Computed values

Compound  System  Method  Remark  E_ads of the molecule (negative = bound) [eV]
amorphous SiO2 with 4.1×10¹⁴ OH/cm²  HfCl4 adsorbed on a full inhibitor layer of butyl(dimethylamino)dimethylsilane (bound by SiMe2(nBu)(NMe2) + H* → SiC6H15* + C2H7N; 2.1 per nm²), less one molecule per cell,, 1.45 nm² supercell  optB88-vdW//r2SCAN+rVV10  not checked against measurements; one patch of a glass that a learned potential made; the slab has a lower form  -1.03